Crystal & Case & Method & Remark & Result \\
\hline
the gas-phase reaction HfF(OH)3 → HfF(OH)2 + OH & - & a collision-limit estimate on PBE0-D3(BJ) & not checked against measurements & common logarithm of an upper bound on the high-pressure-limit rate constant in s⁻¹ at 200 °C -40.5; common logarithm of an upper bound on the high-pressure-limit rate constant in s⁻¹ at 300 °C -30.5; common logarithm of an upper bound on the high-pressure-limit rate constant in s⁻¹ at 400 °C -23.5 \\
Al$_{3}$Sc & B step (close-packed, with a triangular microfacet) on the (111) surface, L12 structure, unreconstructed, one layer high, from the vicinal (221) surface with terraces 8.3 Å wide, lowest-energy edge termination in PBEsol at midway chemical potentials, whose least coordinated atom is Sc with 7 neighbours, with 0.33 more Sc atoms per period than the crystal and its terraces would have, for the Al atom with 7 neighbours within 3.46 Å & PBEsol & - & outward displacement from the bulk position normal to the vicinal surface 0.05 Å; average change from bulk in the lengths of bonds to neighboring atoms -0.3 % \\